Calculated properties

Task: estimate the vdW-DF3-opt2 result for Sr<sub>2</sub>Cu(010) (space group C2/m, No. 12) (8.6-Å-thick slab).
Answer: theoretical band gap 0.00 eV

Task: estimate the r2SCAN+SOC result for the (10-10) surface of ScCuIn (space group P-62m) (12.7 Å film) (remark: doubtful: it includes the strain energy of another functional's geometry).
Answer: γ<sub>surf</sub> 1.56 J m⁻²